Computed values

- Ga4Te2SeS (P3m1, trigonal), -2.4% biaxial strain in the (0001) plane: PBE+D3(BJ) energy relative to the unstrained cell 9.383 meV/atom, mean in-plane stress, positive in tension -2.482 GPa